Simulation summary

Compound & Space group & System & Theory & Remark & Result \\
\hline
Ba₂TiOF₆ & Cc & fluorine vacancy defect, site 4a at 0.32 0.46 0.05 & HSE06 & further charges may be stable & transition level above valence band (+1/0) 4.81 eV; transition level below conduction band (+1/0) 1.05 eV \\
lutetium oxide & Ia3̄ & chlorine at the oxygen position & HSE06 & - & transition level above valence band (+1/0) 4.86 eV; transition level below conduction band (+1/0) 0.50 eV; transition level above valence band (0/-1) 5.28 eV; transition level below conduction band (0/-1) 0.07 eV \\
zinc-blende SiGe & F-43m & Ge vacancy, an ordered alloy & r2SCAN & v_Ge(-1) can rearrange into a lower defect; v_Ge(-2) can rearrange into a lower defect & transition level above valence band (-1/-2) 0.61 eV \\
Bi₆HfO₈(PO₄)₂ & C2 & oxygen self-interstitial & HSE06 & further charges may be stable & transition level above valence band (+2/0) 1.10 eV; transition level below conduction band (+2/0) 3.02 eV; transition level above valence band (0/-1) 1.50 eV; transition level below conduction band (0/-1) 2.62 eV; transition level above valence band (-1/-2) 1.63 eV; transition level below conduction band (-1/-2) 2.49 eV \\